DFT results

| Crystal | Space group | System | Theory | Remark | Result |
|---|---|---|---|---|---|
| amorphous oxide with a metal composition of In:Ga:Zn = 1:3:6 | - | O atom (bonded to 1 In, 2 Ga and 1 Zn; 2.89 Å from the defect) at an O vacancy (charge 0; the missing O was bonded to 1 Ga and 2 Zn; nearest metals Zn at 1.6 Å, Ga at 1.6 Å, Zn at 2.2 Å, Zn at 2.6 Å and Ga at 3.3 Å) | HSE06 on r2SCAN geometries | such values missed their lab check; a learned potential made the glass | ¹⁷O quadrupolar coupling constant C_Q 3.77 MHz |
| h-BN-like GaN with 6.25% Hf and 2.08% compensating vacancies on the cation sublattice, constrained to be planar | - | stress-free, one quasi-random Ga44Hf3N48 cell | r2SCAN+rVV10 | - | volume per cation 22.60 Å^3; axial ratio c/a 1.424 |
| C | Fd-3m | Sb on C's site at the coherent twin boundary on (111), charge +1 | HSE06 on r2SCAN geometries | not checked against measurements | segregation energy at the site closest to the fault plane (negative = bound) -0.437 eV |
| dissociation of adsorbed SiClI into adsorbed SiCl and an adsorbed I atom on Si-terminated MnP-type RhSi(011) (axes b < a < c) | - | - | rev-vdW-DF2 | - | TS Si···I distance (bond cleavage) 3.65 angstrom; modulus of the imaginary harmonic frequency of the transition structure on a rigid slab 133 cm-1; q_ads(TS), net Bader charge 0.16 e; zero-point energy contribution to the forward activation barrier -0.01 eV |